Simulation summary

crystal, symmetry, system, functional, remark, result
rhombohedral CsTaF6 (cesium hexafluorotantalate), R-3, temperature: 300, Boltzmann equation in the hybrid HSE06, relaxed again to a volume 11% larger than its try's, "mean width of the phonons, as a share of their frequency, at 300 K by the Boltzmann equation in HSE06 69.19 %"
rhombohedral NiGeO3, R-3, temperature: 300, Boltzmann equation in the hybrid HSE06, -, "mean width of the phonons, as a share of their frequency, at 300 K by the Boltzmann equation in HSE06 1.31 %; share of the lattice thermal conductivity that is tunnelling between modes at 300 K by the Boltzmann equation in HSE06 1.90 %"
T′-phase lanthanum cuprate, -, temperature: 300, Boltzmann equation in the hybrid HSE06, -, "mean width of the phonons, as a share of their frequency, at 300 K by the Boltzmann equation in HSE06 2.62 %; share of the lattice thermal conductivity that is tunnelling between modes at 300 K by the Boltzmann equation in HSE06 4.49 %"
LaLu3Ti4O14, R32, temperature: 300, Boltzmann equation in the hybrid HSE06, -, "mean width of the phonons, as a share of their frequency, at 300 K by the Boltzmann equation in HSE06 9.58 %"
cubic Ga4Cu3LaO12, Im-3, temperature: 300, Boltzmann equation in the hybrid HSE06, -, "mean width of the phonons, as a share of their frequency, at 300 K by the Boltzmann equation in HSE06 1.32 %"
rhombohedral GaCrB2O6, R-3, temperature: 300, Boltzmann equation in the hybrid HSE06, -, "mean width of the phonons, as a share of their frequency, at 300 K by the Boltzmann equation in HSE06 0.80 %; share of the lattice thermal conductivity that is tunnelling between modes at 300 K by the Boltzmann equation in HSE06 1.32 %"
rhombohedral CoCrB2O6, R-3, temperature: 300, Boltzmann equation in the hybrid HSE06, -, "mean width of the phonons, as a share of their frequency, at 300 K by the Boltzmann equation in HSE06 0.57 %; share of the lattice thermal conductivity that is tunnelling between modes at 300 K by the Boltzmann equation in HSE06 0.53 %"
Mg3VO4, P2/c, "temperature: 300, grain: 20", Boltzmann equation in the hybrid HSE06, -, "mean width of the phonons, as a share of their frequency, at 300 K by the Boltzmann equation in HSE06 0.73 %"
FeAlO3, R3c, temperature: 300, Boltzmann equation in the hybrid HSE06, -, "mean width of the phonons, as a share of their frequency, at 300 K by the Boltzmann equation in HSE06 1.33 %; share of the lattice thermal conductivity that is tunnelling between modes at 300 K by the Boltzmann equation in HSE06 2.76 %"
tetragonal CrF2 (chromium(II) fluoride), P4_2/mnm, temperature: 300, Boltzmann equation in the hybrid HSE06, -, "mean width of the phonons, as a share of their frequency, at 300 K by the Boltzmann equation in HSE06 2.76 %; share of the lattice thermal conductivity that is tunnelling between modes at 300 K by the Boltzmann equation in HSE06 2.54 %"
tetragonal V4SrO9, P4/n, temperature: 300, Boltzmann equation in the hybrid HSE06, -, "mean width of the phonons, as a share of their frequency, at 300 K by the Boltzmann equation in HSE06 1.39 %; share of the lattice thermal conductivity that is tunnelling between modes at 300 K by the Boltzmann equation in HSE06 6.25 %"
monoclinic La2W3O12 (lanthanum(III) tungstate), C2/c, temperature: 300, Boltzmann equation in the hybrid HSE06, -, "mean width of the phonons, as a share of their frequency, at 300 K by the Boltzmann equation in HSE06 2.62 %; share of the lattice thermal conductivity that is tunnelling between modes at 300 K by the Boltzmann equation in HSE06 18.76 %"
monoclinic NiCu3O4, C2/m, temperature: 300, Boltzmann equation in the hybrid HSE06, -, "mean width of the phonons, as a share of their frequency, at 300 K by the Boltzmann equation in HSE06 0.67 %; share of the lattice thermal conductivity that is tunnelling between modes at 300 K by the Boltzmann equation in HSE06 0.47 %"
triclinic Ni9ZnO10, P-1, -, Boltzmann equation in the hybrid HSE06, -, "mean width of the phonons, as a share of their frequency, at 300 K by the Boltzmann equation in HSE06 1.96 %"
ZnCr(BO3)2, R-3, temperature: 300, Boltzmann equation in the hybrid HSE06, -, "mean width of the phonons, as a share of their frequency, at 300 K by the Boltzmann equation in HSE06 1.74 %; share of the lattice thermal conductivity that is tunnelling between modes at 300 K by the Boltzmann equation in HSE06 5.93 %"
orthorhombic VLa3O6, Cmc2_1, temperature: 300, Boltzmann equation in the hybrid HSE06, -, "mean width of the phonons, as a share of their frequency, at 300 K by the Boltzmann equation in HSE06 3.24 %; share of the lattice thermal conductivity that is tunnelling between modes at 300 K by the Boltzmann equation in HSE06 18.76 %"
MgBeMn2Al4Mo3O16, P3m1, temperature: 300, Boltzmann equation in the hybrid HSE06, -, "mean width of the phonons, as a share of their frequency, at 300 K by the Boltzmann equation in HSE06 0.98 %; share of the lattice thermal conductivity that is tunnelling between modes at 300 K by the Boltzmann equation in HSE06 3.79 %"
Cs2I4O11, P1, temperature: 300, Boltzmann equation in the hybrid HSE06, -, "mean width of the phonons, as a share of their frequency, at 300 K by the Boltzmann equation in HSE06 8.91 %"
Ba2FeWO6, I4/mmm, temperature: 300, Boltzmann equation in the hybrid HSE06, -, "mean width of the phonons, as a share of their frequency, at 300 K by the Boltzmann equation in HSE06 2.28 %; share of the lattice thermal conductivity that is tunnelling between modes at 300 K by the Boltzmann equation in HSE06 7.19 %"
rhombohedral Pb6Tl6CdCs6, R-3, temperature: 300, Boltzmann equation in the hybrid HSE06, -, "mean width of the phonons, as a share of their frequency, at 300 K by the Boltzmann equation in HSE06 14.28 %"
monoclinic NiPbNa2O4, C2/c, temperature: 300, Boltzmann equation in the hybrid HSE06, -, "mean width of the phonons, as a share of their frequency, at 300 K by the Boltzmann equation in HSE06 3.17 %; share of the lattice thermal conductivity that is tunnelling between modes at 300 K by the Boltzmann equation in HSE06 11.35 %"